DFT results

compound & symmetry & system & method & remark & result \\
\hline
InAs (indium monoarsenide) & - & Ge dopant on an As site, 25% Ge & GGA-PBEsol & doubtful & net spin magnetization integrated over the cell 0.406 μ_B; largest atomic spin magnetic moment 0.077 μ_B \\
anti-NiAs-type rhodium monoboride(10-10) slab & - & 8.7 Å film & GGA-PBE & - & density of states N(E) averaged over approximately EF ± 0.2 eV 0.227 states/eV per atom \\
BAl3P2As2 & P3m1, #156 & neutral As vacancy (next to 1 Al and 3 B), 32-atom cell, from the pure elements & r²SCAN & - & E_form 2.2 eV \\
KLaTiO4 & P4/nmm & (100) surface, 5.7 Å film & GGA-PBEsol & - & ionization potential 4.3 eV \\
MnP-type chromium(III) phosphide(001) slab & - & 11.8 Å film & r²SCAN & doubtful & work function Φ 4.9 eV \\
GeC & P-6m2 & sheet, 2 layers & rev-vdW-DF2 & doubtful & ionization potential 4.7 eV \\
GaInSeTe & P3m1, #156 & 2D sheet, 2 layers & PBEsol+D3(BJ) & doubtful & E_vac − E_CBM 4.3 eV \\
Ta3CrTe4Se4 & - & sheet & r²SCAN & not the ground state; doubtful: it includes the strain energy of another functional's geometry & E_mix (reference: Ta3CrSe8 and Ta3CrTe8 sheets of the same type) 5.017 meV/atom \\
InAl3Sc2N6 & C2/m, #12 & - & SCAN & doubtful: it includes the strain energy of another functional's geometry & formation energy -1.2 eV atom⁻¹ \\
WNbS2Se2 & P-6m2, #187 & neutral Se-on-W antisite defect, 24-atom cell & PBE+D3(BJ) & - & average displacement of first-nearest-neighbor atoms away from the defect site 0.103 Å; displacement d_max of the most displaced host atom 0.143 Å \\
Cs2PtC2 & P-3m1 & (11-20) surface, 11.5 Å film & GGA-PBE & - & ionization potential 1.9 eV \\
Ga2PN & P-4m2, #115 & - & optB88-vdW & - & theoretical energy gap 0.0 eV \\